{"compound": "Co(CH3CH(CH3)NC(CH3)NC(CH3)CH3)(iPr-amd) adsorbed on Co/Si-terminated CoSi(100)", "system": "iPr-amd: N,N'-diisopropylacetamidinate", "method": "rev-vdW-DF2", "remark": "some starts fell apart, so it may be short-lived", "r_max(Co–N), adsorbate-internal bonds [Å]": 1.94, "r_max(C–N), adsorbate-internal bonds [Å]": 1.50}